Computed values

- WC-type niobium nitride(11-20), 4.4 Å film: PBE surface energy 2.88 J/m²
- NiFe<sub>4</sub>(001) [I4/mmm, No. 139], 14.2 Å film: PBE surface energy 2.42 J/m²
- TaVC<sub>2</sub>(110) [P4/mmm, No. 123], 8.6 Å film: PBEsol surface energy 1.60 J/m²
- ordered Hf<sub>0.5</sub>Zr<sub>0.5</sub>C(11-20) [R-3m, No. 166], 6.6 Å film: LDA (remark: doubtful: it includes the strain energy of another functional's geometry) surface energy 3.77 J/m²
- Ni<sub>3</sub>FeB<sub>4</sub>(010) [Amm2, No. 38], 5.7 Å film: PBEsol surface energy 2.97 J/m²
- Fe<sub>2</sub>Cr(10-10) [P-3m1, No. 164], 10.3 Å film: PBEsol surface energy 3.33 J/m²
- WAlN2 [P3m1], (11-20) surface, 4.5 Å film: r2SCAN (remark: doubtful: it includes the strain energy of another functional's geometry) surface energy 1.68 J/m²
- ordered Hg<sub>0.4</sub>Zn<sub>0.6</sub>S<sub>0.8</sub>Se<sub>0.2</sub>(010) [Imm2, No. 44], 7.9 Å film: PBEsol surface energy 0.35 J/m²